| crystal | space group | method | E<sub>form</sub> [eV/atom] |
|---|---|---|---|
| MgCo2NiB2 | P6222 | r2SCAN | -0.27 |
| tetragonal K<sub>2</sub>OsTaO<sub>6</sub> | P4/mmm, #123 | r2SCAN | -2.20 |
| tetragonal NaNi<sub>4</sub>P<sub>2</sub> | P4<sub>2</sub>/mnm, #136 | r2SCAN+rVV10 | -0.49 |
| orthorhombic Na<sub>4</sub>IrO<sub>4</sub> | Pmmm, #47 | r2SCAN | -1.22 |
| tetragonal SrPd<sub>4</sub>Sn<sub>2</sub> | I4/mcm, #140 | PBE | -0.66 |
| triclinic Ca<sub>3</sub>Os<sub>2</sub>Tc<sub>2</sub>O<sub>12</sub> | P1, #1 | r2SCAN | -2.05 |
| triclinic C<sub>3</sub>H<sub>7</sub>O<sub>3</sub>Br | P1, #1 | r2SCAN | -0.39 |
| WB2 | Pmmn | PBE | -0.36 |
| monoclinic KLiTiS<sub>3</sub> | C2/c, #15 | r2SCAN | -1.58 |
| Rh2TbSi2 | I4/mmm, #139 | PBE | -1.12 |
| monoclinic Na<sub>7</sub>Cr<sub>2</sub>Cl<sub>11</sub> | C2, #5 | r2SCAN+U | -1.81 |
| orthorhombic La<sub>2</sub>InTe<sub>4</sub>Cl | Pbam, #55 | r2SCAN+rVV10 | -1.57 |